First-principles data

We ran HSEsol on CdZnAsF (space group P-6m2) (under 6 GPa) and found that its theoretical band gap Eg is 0.00 eV.
When cubic perovskite BaMoO3 (space group Pm-3m) (-2% biaxial strain in the (110) plane) is calculated with MACE-MPA-0 (machine-learned potential), the total energy per atom referenced to zero strain is 7.905 meV/atom and the average of the two in-plane principal stresses (tension taken as positive) is -4.572 GPa.
When W6FeNi (space group Pm-3) is calculated with r²SCAN, the theoretical band gap Eg is 0.00 eV.
When K3B2Ta2NbO12 (space group Amm2) is calculated with GGA-PBEsol, the electron effective mass m* is 0.58 m_e.
We ran GGA-PBEsol on ScInO3 (space group R3c) (+0.75% (10-10) biaxial strain) and found that its atomic volume is 12.3 Å³ per atom.
We ran PBE+D3(BJ) on B4AsSb3 (space group Amm2) and found that its theoretical minimum direct energy gap is 0.814 eV.
We ran GGA-PBEsol on Be3ZnO4 (space group Amm2) (+1.5% [010] uniaxial strain) and found that its theoretical minimum direct energy gap is 3.390 eV.
We ran PET-OMAD-S (machine-learned potential) on Ir2Pt2GeSi3 (space group Pm) and found that its lowest optical-branch frequency at the BZ center (negative for an imaginary mode) is 59.29 cm-1.
We ran GGA-PBEsol on NaSn3 (space group Pm-3m) (-1.2% [001] uniaxial strain) (remark: without LO-TO splitting) and found that its highest optical phonon frequency at Γ is 174 cm-1.
When CsScSeTe (space group Fmmm) is calculated with PET-OMAD-S (machine-learned potential) (remark: without LO-TO splitting), the highest optical phonon frequency at Γ is 301 cm-1.
Experiment gives unstrained TiO2 (brookite, Pbca) a band gap of 3.2 eV. We ran HSE on brookite TiO2 (space group Pbca) (-3% [001] uniaxial strain) and found that its theoretical band gap Eg is 3.75 eV.
When Fe2Co3Ni3 (space group P-4m2) is calculated with MACE-MPA-0 (machine-learned potential), the C44 is 129.3 GPa, the Poisson's ratio from the Hill-averaged bulk and shear moduli is 0.292, the isotropic aggregate VP is 5.877 km s⁻¹, the transverse acoustic velocity vT in polycrystalline form is 3.188 km s⁻¹ and the ΘD (elastic) is 472.6 K.